Calculated properties

tetragonal Ba₄SbBiO (I4mm) by MACE-MPA-0 (machine-learned potential) → softest optical mode frequency at q = 0 (negative if unstable) 40.24 cm⁻¹
TaIr (P4/mmm) by vdW-DF-cx → density of states within about 0.4 eV of the Fermi energy 0.747 states/eV per atom
tetragonal Ta-Pd compound TaPd₂ (I4/mmm), (001) slab, slab thickness = 8.4 Å by LDA (remark: doubtful: it includes the strain energy of another functional's geometry) → surface energy 2.53 J m-2
tetragonal Ti-V-Pd compound Ti₂VPd₉ (P4/mmm) by r2SCAN → density of states within about 0.4 eV of the Fermi energy 0.426 states/eV per atom, electron spin polarization in an energy window around E_F 42.58 %, highest spin magnetic moment among all atomic sites 1.910 μB